rhombohedral Sb3Te2 in No. 166 by r2SCAN, from the Fermi surface -> mean intraband plasma frequency at the r2SCAN level 5.18 eV
rhombohedral Ge3Sb4 in No. 166 by r2SCAN, from the Fermi surface -> mean intraband plasma frequency at the r2SCAN level 5.95 eV